Computed values

Mo2SeTe3 (P3m1), Sb substituting for Te (site 3 of 3), 1 in 12
functional: LDA
remark: doubtful
net spin moment of the cell: 0.000 μB
largest spin moment on one atom: 0.000 μB

cubic lanthana (Ia3̄, no. 206)
functional: PBEsol
remark: doubtful: it includes the strain energy of another functional's geometry
energy of formation: -3.48 eV/atom
experimental value: La2O3 (P-3m1): formation enthalpy = -1790 kJ/mol (298 K)

YTaBr₄Cl₄ (P2, no. 3)
functional: r²SCAN
remark: doubtful: it includes the strain energy of another functional's geometry
energy of mixing from YTaCl8 and YTaBr8 in the P2 structure: -1.979 meV/atom

CdAl₄ (R3̄m, no. 166), (101̄1) facet, 5.0 Å thick film
functional: PBEsol
mean distance to the nearest neighbour: 2.633 Å
distance between the film's outermost nuclei: 3.246 Å
shortest distance between two atoms: 2.594 Å